Simulation summary

## cyclo[CH2CH2CH2CH2CH2] adsorbate on the Si-terminated (110) surface of Mo3Si
detailed balance with unit sticking on r²SCAN+rVV10//rev-vdW-DF2 results
remark: the same calculation in rev-vdW-DF2 missed its lab check on binding energies
log10 k_des (s⁻¹) at 200 °C: 10.9
log10 k_des (s⁻¹) at 300 °C: 11.7
log10 k_des (s⁻¹) at 400 °C: 12.2

## atomic P overlayer on the Al-terminated (001) plane of theta-phase CuAl2, lateral cell area: 1.46 nm²
rev-vdW-DF2 results
remark: not checked against measurements
E_f per adsorbate at 0.7 nm⁻² (average, referenced to PH3(g) and H2(g)): -1.46 eV

## hexagonal Ti5Ge3 in P63/mcm, No. 193, geometry optimized at the r²SCAN level
HSE06 + Boltzmann transport with a constant mean free path results
remark: not checked against measurements
three-axis average of the transverse orbital MR at a field-mean free path product of 100 T nm: 1.4 %
three-axis average of the transverse orbital MR at a field-mean free path product of 1000 T nm: 35 %
orbital magnetoresistance with field parallel to current (average of three axes, B times mean free path = 100 T nm): 0.51 %
orbital magnetoresistance with field parallel to current (average of three axes, B times mean free path = 1000 T nm): 12 %

## dissociation step *Ti(NH3)Br4 → *TiBr4 + *NH3 on the (100) facet of TiN terminated by both N and Ti
r²SCAN+rVV10//rev-vdW-DF2 results
remark: the same calculation in rev-vdW-DF2 missed its lab check; only an estimate, as no saddle converged
forward activation barrier from the adsorbed reactant: 0.97 eV